First-principles data

crystal  space group  functional  result
Zn4Pt5W  P4/mmm, no. 123  r2SCAN meta-GGA  intraband plasma frequency 5.66 eV; root mean square (RMS) electron velocity on the Fermi surface 8.12 ×10⁵ m/s; ρ·λ 13.2 ×10⁻¹⁶ Ω m²; ħω_p,min 4.83 eV; maximum plasma energy ħω_p 6.03 eV; figure of merit ρλ along the optimal transport axis 11.7 ×10⁻¹⁶ Ω m²
ordered Li2BaGe0.5Si0.5  Pmm2, no. 25  r2SCAN meta-GGA  intraband plasma frequency 0.80 eV; root mean square (RMS) electron velocity on the Fermi surface 2.69 ×10⁵ m/s; ρ·λ 214 ×10⁻¹⁶ Ω m²; ħω_p,min 0.64 eV; maximum plasma energy ħω_p 0.99 eV; figure of merit ρλ along the optimal transport axis 148 ×10⁻¹⁶ Ω m²
tantalum diphosphide (TaP2)  C2/m, no. 12  r2SCAN meta-GGA  intraband plasma frequency 1.21 eV; root mean square (RMS) electron velocity on the Fermi surface 4.34 ×10⁵ m/s; ρ·λ 164 ×10⁻¹⁶ Ω m²; ħω_p,min 0.90 eV; maximum plasma energy ħω_p 1.52 eV; figure of merit ρλ along the optimal transport axis 120 ×10⁻¹⁶ Ω m²
CrYB4  Pbam, no. 55  r2SCAN meta-GGA  intraband plasma frequency 0.73 eV; root mean square (RMS) electron velocity on the Fermi surface 2.34 ×10⁵ m/s; ρ·λ 222 ×10⁻¹⁶ Ω m²; ħω_p,min 0.63 eV; maximum plasma energy ħω_p 0.78 eV; figure of merit ρλ along the optimal transport axis 192 ×10⁻¹⁶ Ω m²
Bi3AuRh  P2_1/c, no. 14  r²SCAN+rVV10  intraband plasma frequency 3.22 eV; root mean square (RMS) electron velocity on the Fermi surface 4.48 ×10⁵ m/s; ρ·λ 23.1 ×10⁻¹⁶ Ω m²; ħω_p,min 2.67 eV; maximum plasma energy ħω_p 3.56 eV; figure of merit ρλ along the optimal transport axis 19.3 ×10⁻¹⁶ Ω m²
Pt4Ce3  R-3, no. 148  r2SCAN meta-GGA  intraband plasma frequency 2.08 eV; root mean square (RMS) electron velocity on the Fermi surface 1.73 ×10⁵ m/s; ρ·λ 25.3 ×10⁻¹⁶ Ω m²; ħω_p,min 1.84 eV; maximum plasma energy ħω_p 2.50 eV; figure of merit ρλ along the optimal transport axis 19.5 ×10⁻¹⁶ Ω m²
Pd10Mg5Si16  F-43m, no. 216  r2SCAN meta-GGA  intraband plasma frequency 1.24 eV; root mean square (RMS) electron velocity on the Fermi surface 2.18 ×10⁵ m/s; ρ·λ 78.9 ×10⁻¹⁶ Ω m²
Ag2MnSbS4  Pmn21  r2SCAN meta-GGA  intraband plasma frequency 0.39 eV; root mean square (RMS) electron velocity on the Fermi surface 1.67 ×10⁵ m/s; ρ·λ 603 ×10⁻¹⁶ Ω m²; ħω_p,min 0.21 eV; maximum plasma energy ħω_p 0.60 eV; figure of merit ρλ along the optimal transport axis 286 ×10⁻¹⁶ Ω m²